Calculated properties

zinc blende GaN co-doped with 4.17% Ca and 2.08% Ta on the cation sites, fully relaxed Ga45Ca2TaN48 supercell, one special quasi-random structure by r2SCAN+rVV10 (remark: not checked against measurements) -> a-axis lattice constant 4.528 angstrom
layered hexagonal phase of Al0.83Sc0.17N with a lanthanum cation fraction of 16.7%, constrained to stay flat, fully relaxed Al32Sc8La8N48 supercell, one special quasi-random structure by r2SCAN meta-GGA (remark: not checked against measurements) -> a-axis lattice constant 3.523 angstrom, unit-cell parameter c 4.556 angstrom
polar orthorhombic (Pca21) ZrO2 with Pb on 3.12% of the cation sites and compensating vacancies on 1.56% of the O sites, stress-free, one quasi-random Zr31PbO63 cell by HSE06 hybrid DFT (remark: not checked against measurements) -> a-axis lattice constant 5.285 angstrom, b 5.056 angstrom, unit-cell parameter c 5.101 angstrom
(Ca, F) co-doped rutile TiO2 with 1 Ca replacing Ti and 2 F replacing O in 8 formula units, energetically most favorable arrangement found, stress-free (P1), referred to the ideal rutile cell with a ≤ b by DFT-LDA (remark: not checked against measurements) -> a-axis lattice constant 4.601 angstrom, lattice constant b 4.622 angstrom, c-axis length 2.995 angstrom, volume per f.u. 31.85 Å³, max(abs(α − 90°), abs(β − 90°), abs(γ − 90°)) 0.7 degrees
Hf-substituted rutile TiO2 (1 Hf_Ti per 8-f.u. cell), (101) film coherently strained to MoO2, space group P1, axes of the ideal rutile cell by DFT-LDA (remark: not checked against measurements; for one orientation of the dopants) -> a-axis lattice constant 4.595 angstrom, lattice constant b 4.814 angstrom, c-axis length 2.931 angstrom, volume per f.u. 32.40 Å³, max(abs(α − 90°), abs(β − 90°), abs(γ − 90°)) 2.3 degrees
Ce-substituted Pca2₁ ZrO2, 6.25% of cation sites, (001)-oriented film at +3% biaxial strain, single Zr30Ce2O64 special quasirandom structure by DFT (PBEsol) (remark: not checked against measurements) -> a-axis lattice constant 5.432 angstrom, b 5.229 angstrom, unit-cell parameter c 5.010 angstrom
polar Pca2₁ HfO2 containing La on 12.5% of cation sites together with compensating O-site vacancies on 3.12% of O sites, (001)-oriented film at -2% biaxial strain, single Hf28La4O62 special quasirandom structure by r2SCAN meta-GGA (remark: not checked against measurements; the polar phase is strongly distorted) -> a-axis lattice constant 5.184 angstrom, b 5.005 angstrom, unit-cell parameter c 5.231 angstrom
polar orthorhombic (Pca21) ZrO2 with Al on 3.12% of the cation sites, Y on 3.12% of the cation sites and compensating vacancies on 1.56% of the O sites, stress-free, one quasi-random Zr30AlYO63 cell by HSE06 hybrid DFT (remark: not checked against measurements) -> a-axis lattice constant 5.278 angstrom, b 5.065 angstrom, unit-cell parameter c 5.099 angstrom
Sn-substituted rutile TiO2 (1 Sn_Ti per 16-f.u. cell), stress-free, space group Fmmm, the ideal rutile cell's axes a ≤ b by r2SCAN+rVV10 (remark: not checked against measurements) -> a-axis lattice constant 4.596 angstrom, lattice constant b 4.596 angstrom, c-axis length 2.967 angstrom, volume per f.u. 31.34 Å³, max(abs(α − 90°), abs(β − 90°), abs(γ − 90°)) 0.1 degrees
wurtzite Al0.75Sc0.25N with Y on 16.7% of the cation sites, (0001) film at +2% biaxial strain, one quasi-random Al28Sc12Y8N48 cell by r2SCAN meta-GGA (remark: not checked against measurements) -> a-axis lattice constant 3.421 angstrom, unit-cell parameter c 4.944 angstrom
polar orthorhombic (Pca21) HfO2 with V on 6.25% of the cation sites and N on 3.12% of the anion sites, stress-free, one quasi-random Hf30V2O62N2 cell by HSE06 hybrid DFT (remark: not checked against measurements) -> a-axis lattice constant 5.266 angstrom, b 5.015 angstrom, unit-cell parameter c 5.055 angstrom
perovskite BaTiO3 with 2 Ta substituting for Ti and 1 Ba vacancy per 8 formula units, stress-free monoclinic Cm phase, most stable ordering found, pseudocubic frame with a ≤ b ≤ c by DFT-LDA (remark: not checked against measurements) -> a-axis lattice constant 3.950 angstrom, lattice constant b 3.950 angstrom, c-axis length 3.971 angstrom, volume per f.u. 61.94 Å³, average bond angle at anions shared by neighboring octahedra 174.3 degrees, max(abs(α − 90°), abs(β − 90°), abs(γ − 90°)) 0.2 degrees
cubic rocksalt (B1) AlN with 12.5% scandium substitution on the cation sublattice, fully relaxed Al42Sc6N48 supercell, one special quasi-random structure by r2SCAN meta-GGA -> a-axis lattice constant 4.109 angstrom
Ruddlesden-Popper Sr5Ti4O13, (001) film at +2% biaxial strain, space group Cmc21, the ideal Ruddlesden-Popper cell's axes a ≤ b by DFT-LDA (remark: not checked against measurements) -> a-axis lattice constant 3.925 angstrom, lattice constant b 3.925 angstrom, c-axis length 34.960 angstrom, volume per f.u. 269.27 Å³, average bond angle at anions shared by neighboring octahedra 171.2 degrees
TiO2 in the anatase structure, (001) film clamped to the lattice of SrRuO3, space group P41212, the ideal anatase cell's axes a ≤ b by r2SCAN+rVV10 (remark: not checked against measurements) -> a-axis lattice constant 3.910 angstrom, lattice constant b 3.910 angstrom, c-axis length 9.095 angstrom, volume per f.u. 34.76 Å³
cubic PtIn2 intermetallic (Fm-3m, No. 225) by DFT (PBEsol) -> cell parameter a 6.373 angstrom [expt.: a = 6.36 Å (CaF2 type)]